Q: What does r²SCAN give for Zn_Hf defect near the interface between amorphous HfO2 and the amorphous InGa3Zn2O8 beneath it (site in the amorphous InGa3Zn2O8 film, 0.1 Å off interface 1, CN = 6 (O)) (remark: one site in one model; a metastable level in HSE06; the glass itself may hold the carrier; includes a wider rearrangement of the stack; not converged with the cell's size; the same calculation in HSE06 missed its lab check)?
A: The (0/-1) charge transition level above the a-InGa3Zn2O8 VBM is 0.64 eV.

Q: What does HSE give for O vacancy with added N near the amorphous Al2O3/amorphous InGa3Zn2O8 interface (depth in a-Al2O3 = 0.4 Å, relative to interface 2) (remark: one site in one model; the defect moves or rebonds away from this site; includes a wider rearrangement of the stack; an unsure charge correction; this method missed its lab check)?
A: The (+5/+4) charge transition level above the a-InGa3Zn2O8 VBM is 1.67 eV.